Computed values

Q: What does DFT (PBE) give for MoTi3N2 (space group C222, no. 21)?
A: The density of states within about 0.4 eV of the Fermi energy is 0.683 states/eV per atom and the total energy with respect to the Imm2-ordered phase is 7.223 meV/atom.

Q: What does DFT (LDA) give for MoW2NbSi8 (space group P2/m, no. 10)?
A: The volume is 13.5 Å^3/atom.

Q: What does PBE0@PBE give for Zn2HgCdS4 (space group Cm, no. 8) (-3.6% equibiaxial strain in (010))?
A: The calculated band gap is 2.63 eV.

Task: estimate the DFT (PBE) result for NiCoPBr (space group P3m1, no. 156).
Answer: calculated band gap 0.00 eV

Q: What does DFT (PBEsol) give for TiZrCa2O6 (space group P4/mmm, no. 123)?
A: The lattice parameter along the a axis is 3.993 Å, the c is 7.920 Å, the density ρ is 4.145 g cm⁻³, the nearest-neighbor distance averaged over all atoms is 2.104 Å and the smallest separation between any titanium atom and another atom is 1.883 Å.

Task: estimate the PW91 result for CdCuAg (space group Imma, no. 74).
Answer: density of states within about 0.2 eV of the Fermi energy 0.344 states/eV per atom

Task: estimate the MACE-MPA-0 (machine-learned potential) result for Al2NiRu (space group P4/mmm, no. 123) (-1.6% equibiaxial strain in (001)) (remark: without LO-TO splitting).
Answer: highest-frequency Γ mode without LO–TO splitting 374 1/cm

Task: estimate the rSCAN result for RuHgP2 (space group R3m, no. 160) (remark: doubtful: it includes the strain energy of another functional's geometry).
Answer: heat of formation 0.10 eV/atom